| Crystal | Symmetry | Theory | Result |
|---|---|---|---|
| YAgO2 | Pnma | r²SCAN shifted to the HSE06 gap | refractive index na at 589 nm 2.29; refractive index along the b axis at 589 nm 2.27; index of refraction along c at a wavelength of 589 nm 2.21 |
| Ce(IO3)2F2 | Pna21 | r²SCAN shifted to the HSE06 gap | refractive index na at 589 nm 2.09; refractive index along the b axis at 589 nm 2.26; index of refraction along c at a wavelength of 589 nm 2.17 |
| BaPb(SO4)2 | Pmc21 | r²SCAN shifted to the HSE06 gap | refractive index na at 589 nm 1.79; refractive index along the b axis at 589 nm 1.80; index of refraction along c at a wavelength of 589 nm 1.81 |
| NaGe3SbTe5 | R3m | r²SCAN shifted to the HSE06 gap + SOC | no(589 nm) 4.77; index of refraction along c at a wavelength of 589 nm 7.16 |
| RbKGeI4 | I4mm | r²SCAN+rVV10 shifted to the HSE06 gap | no(589 nm) 3.08; index of refraction along c at a wavelength of 589 nm 2.29 |
| MnN2Br2 | #12 | r²SCAN+rVV10 shifted to the HSE06 gap | RI at 589 nm (31° from the c axis) 1.72; refractive index along the b axis at 589 nm 1.76; refractive index at 589 nm in a direction 23° from the a axis 1.81 |
| CoRbAsF6 | #1 | r²SCAN+U shifted to the HSE06 gap | index of refraction at 589 nm along a principal axis tilted 26° from b 1.49; RI at 589 nm (28° from the c axis) 1.49; refractive index at 589 nm in a direction 26° from the a axis 1.52 |
| UCdBa2S6 | #12 | r²SCAN+rVV10 shifted to the HSE06 gap | RI (589 nm, ⊥ bc plane) 2.90; refractive index along the b axis at 589 nm 2.92; index of refraction along c at a wavelength of 589 nm 2.94 |
| C5H8N2S | #63 | r²SCAN+rVV10 shifted to the HSE06 gap | refractive index na at 589 nm 1.84; refractive index along the b axis at 589 nm 2.01; index of refraction along c at a wavelength of 589 nm 1.61 |
| KBrF2 | R-3m | r²SCAN shifted to the HSE06 gap | no(589 nm) 1.41; index of refraction along c at a wavelength of 589 nm 1.78 |
| Na3Sc2InSe6 | C2/m | r²SCAN shifted to the HSE06 gap | RI (λ = 589 nm, ⊥ ab plane) 2.57; refractive index along the b axis at 589 nm 2.99; refractive index na at 589 nm 2.99 |
| Sn(CH3)2(SCN)2 | #59 | r²SCAN+rVV10 shifted to the HSE06 gap | refractive index na at 589 nm 1.72; refractive index along the b axis at 589 nm 1.81; index of refraction along c at a wavelength of 589 nm 2.15 |
| Sr3B2N4 | #19 | r²SCAN shifted to the HSE06 gap | refractive index na at 589 nm 2.00; refractive index along the b axis at 589 nm 2.18; index of refraction along c at a wavelength of 589 nm 1.95 |
| Sc(HCO2)3 (scandium formate) | #167 | r²SCAN+rVV10 shifted to the HSE06 gap | no(589 nm) 1.57; index of refraction along c at a wavelength of 589 nm 1.84 |
| Ba3Li4Si2N6 | #12 | r²SCAN shifted to the HSE06 gap | RI at 589 nm (38° from the c axis) 2.28; refractive index at 589 nm in a direction 39° from the a axis 2.41; refractive index along the b axis at 589 nm 2.47 |
| Cr3RbO5 | #12 | r²SCAN+U shifted to the HSE06 gap | refractive index at 589 nm in a direction 13° from the a axis 2.06; RI at 589 nm (21° from the c axis) 2.10; refractive index along the b axis at 589 nm 2.16 |
| ordered InSe0.25S0.75 | #31 | r²SCAN+rVV10 shifted to the HSE06 gap | refractive index na at 589 nm 3.59; refractive index along the b axis at 589 nm 3.06; index of refraction along c at a wavelength of 589 nm 2.75 |
| SrCu(OH)4·H2O | #13 | r²SCAN shifted to the HSE06 gap | index of refraction at 589 nm almost perpendicular to the ab-plane 1.57; refractive index along the b axis at 589 nm 1.62; refractive index at 589 nm in a direction 7° from the a axis 1.63 |
| C3H4KN7O | #4 | r²SCAN+rVV10 shifted to the HSE06 gap | refractive index at 589 nm in a direction 21° from the a axis 1.51; refractive index along the b axis at 589 nm 1.78; RI at 589 nm (25° from the c axis) 1.92 |
| TlCuCdS2 | P2/c | r²SCAN+rVV10 shifted to the HSE06 gap | RI at 589 nm (45° from the c axis) 2.74; refractive index along the b axis at 589 nm 2.86; refractive index at 589 nm in a direction 29° from the a axis 3.06 |
| Sr2NiSe3O9 | #2 | r²SCAN+U shifted to the HSE06 gap | refractive index at 589 nm in a direction 48° from the a axis 1.83; index of refraction at 589 nm along a principal axis tilted 45° from b 1.86; RI at 589 nm (46° from the c axis) 1.88 |
| GaKAs2O7 | #2 | r²SCAN shifted to the HSE06 gap | index of refraction at 589 nm along a principal axis tilted 51° from b 1.71; refractive index at 589 nm in a direction 40° from the a axis 1.71; index of refraction at 589 nm along a principal axis tilted 47° from b 1.74 |
| NaCmBr4 | #2 | r²SCAN+rVV10 shifted to the HSE06 gap | index of refraction at 589 nm along a principal axis tilted 28° from b 1.88; refractive index at 589 nm in a direction 46° from the a axis 1.91; RI at 589 nm (28° from the c axis) 1.92 |
| RbCdRuBr6 | C2 | r²SCAN+rVV10 shifted to the HSE06 gap | RI (589 nm, ⊥ bc plane) 1.94; index of refraction along c at a wavelength of 589 nm 2.25; refractive index along the b axis at 589 nm 2.46 |
| C14H15N3 | #9 | r²SCAN+rVV10 shifted to the HSE06 gap | refractive index at 589 nm in a direction 13° from the a axis 1.81; refractive index along the b axis at 589 nm 1.87; RI at 589 nm (37° from the c axis) 1.92 |
| Hf3ZrO8 | I-42m | r²SCAN shifted to the HSE06 gap | no(589 nm) 2.18; index of refraction along c at a wavelength of 589 nm 2.08 |
| Al2Cs2Si3O10 | #43 | r²SCAN shifted to the HSE06 gap | refractive index na at 589 nm 1.55; refractive index along the b axis at 589 nm 1.56; index of refraction along c at a wavelength of 589 nm 1.56 |
| RuPdMnO6 | #15 | r²SCAN+U shifted to the HSE06 gap | RI at 589 nm (24° from the c axis) 3.49; refractive index along the b axis at 589 nm 3.91; refractive index at 589 nm in a direction 28° from the a axis 3.90 |
| AcRhTeO6 | P312 | r²SCAN shifted to the HSE06 gap | no(589 nm) 2.12; index of refraction along c at a wavelength of 589 nm 1.98 |
| HgIn2NpBr6 | R3 | r²SCAN+rVV10 shifted to the HSE06 gap | no(589 nm) 2.07; index of refraction along c at a wavelength of 589 nm 2.04 |
| SbP4O12 | #2 | r²SCAN shifted to the HSE06 gap | RI at 589 nm (38° from the c axis) 1.66; refractive index at 589 nm in a direction 59° from the a axis 1.68; index of refraction at 589 nm along a principal axis tilted 43° from b 1.72 |
| Ra2CuScO4 | P4/mmm | r²SCAN shifted to the HSE06 gap | no(589 nm) 2.11; index of refraction along c at a wavelength of 589 nm 2.15 |